First-principles data

Crystal & Case & Method & Remark & log10 of the net rate per site in s⁻¹ at 150 °C, for this reaction in the absence of competing ones & log10 of the net rate per site in s⁻¹ at 250 °C, for this reaction in the absence of competing ones & log10 of the net rate per site in s⁻¹ at 350 °C, for this reaction in the absence of competing ones \\
\hline
methylated amorphous SiO2 (a model of SiOCH), with 2.8 Si-CH3 and 1.4 OH per nm² & reaction [C2H3O2]* + Ru(dmpd)2 → dmpd* + [C2H3O2]Ru(dmpd) (Ru(dmpd)2 = bis(2,4-dimethylpentadienyl)ruthenium) at a full inhibitor layer of acetic acid (bound by AcOH + OH* → C2H3O2* + H2O; 0.7 per nm²), 1.45 nm² cell, gas at 10 Pa & transition-state theory on optB88-vdW//r²SCAN+rVV10 & not checked against measurements; a higher saddle may lie on the way; a spectator ligand has slipped on or left its metal; from a constrained structure, not a true saddle; one patch of a glass that a learned potential made; the by-product is still bonded; the slab may have a lower form; with estimated vibrations & -33.7 & -27.4 & -23.1 \\
a-HfO$_2$ with an OH site density of 6.7 sites/nm² & reaction O-H* + HfCp(NMe2)3 → O-Hf(C5H5)(NMe2)2* + HNMe2 (HfCp(NMe2)3 = (cyclopentadienyl)tris(dimethylamido)hafnium) at a full inhibitor layer of methanesulfonic acid (bound by MeSO3H + OH* → CH3SO3* + H2O; 4.2 per nm²), less one molecule per cell,, 1.19 nm² cell, gas at 10 Pa & transition-state theory on ωB97M-V//r²SCAN+rVV10 & not checked against measurements; a spectator ligand has slipped on or left its metal; an unconfirmed saddle; one patch of a glass that a learned potential made; the reference layer relaxed to a lower form; with estimated vibrations & -16.6 & -14.8 & -13.6 \\
clean (110) facet of W & reaction Hf(NMe2)4 → Hf(NMe2)3* + NMe2* (Hf(NMe2)4 = tetrakis(dimethylamido)hafnium) at a full inhibitor layer of bis(dimethylamino)dimethylsilane (bound by SiMe2(NMe2)2 → SiC4H12N* + C2H6N*; 1.3 per nm²), 1.48 nm² cell, gas at 10 Pa & transition-state theory on rev-vdW-DF2//r²SCAN+rVV10 & not checked against measurements; an unconfirmed saddle; the inhibitors move aside, over an unknown barrier; the product can fall back, so it assumes a further step that takes 1 s; with estimated vibrations & -32.5 & -30.1 & -28.4 \\
clean (111) facet of Cu & reaction Hf(MeCp)2Me(OMe) → Hf(MeCp)2(OMe)* + Me* (Hf(MeCp)2Me(OMe) = methoxo(methyl)bis(methylcyclopentadienyl)hafnium) at a full inhibitor layer of butanethiol (bound by BuSH → C4H9S* + ½ H2; 6.1 per nm²), less one molecule per cell,, 1.48 nm² cell, gas at 10 Pa & transition-state theory on rev-vdW-DF2//r²SCAN+rVV10 & not checked against measurements; a lower path may exist; a product has no bond to the surface, and might desorb; a surface atom is drawn up, over an unknown barrier; an unconfirmed saddle; the product can fall back, so it assumes a further step that takes 1 s; with estimated vibrations & -32.7 & -27.5 & -25.3 \\